Simulation summary

compound	case	theory	remark	preferred charge state for a Fermi level at the Ge valence-band edge [e]	stable defect charge at the n-type limit of the Ge gap (EF = E_CBM) [e]
missing Ge atom close to the Al2O3/Ge(001) heterointerface	at a depth of 4.7 Å in the Ge from interface 1, between its upper (001) surface and Al2O3, site bound to 4 Ge	TASK	one site in one model; shallow levels aren't counted	-2	-3
Ge vacancy near the Ge/Si(001) interface with the Ge pseudomorphic	depth 8.0 Å in Ge (interface 1), site coordinated by 4 Ge	hybrid DFT (HSE06)	one site in one model; shallow levels aren't counted	0.00	-2